Calculated properties

With B1WC, we obtain for MgCdGe2P3As (P1) (+4.5% uniaxial strain along [010]) a calculated E$_{g}$^dir of 1.694 eV. With hybrid DFT (HSE06), we obtain for Zn5STe4 (I-4m2) a calculated E$_{g}$^dir of 2.079 eV. With revTPSS, we obtain for Ba2CN2F2 (P-3m1) (on the lattice of Sr2CN2F2) a calculated E$_{g}$^dir of 4.542 eV. Calculations on C$_{7}$GeSi$_{6}$ (I$\bar{4}$m2) with hybrid DFT (HSE06) yield a calculated E$_{g}$^dir of 2.326 eV. Calculations on ordered Cd$_{0.25}$Zn$_{0.75}$Te (Pm) with PBEsol+U yield a calculated E$_{g}$^dir of 1.005 eV. Calculations on Br$_{2}$F$_{4}$GeRb$_{2}$ (I4/mmm) (+2.25% biaxial (100) strain at constant perpendicular cell length) with B3PW91 yield a calculated E$_{g}$^dir of 5.777 eV. With DSH, we obtain for ordered In$_{0.25}$Al$_{0.75}$Sb (P3m1) a calculated E$_{g}$^dir of 1.224 eV. With rSCAN, we obtain for Ca2MgTeO6 (C2/m) a calculated E$_{g}$^dir of 4.130 eV.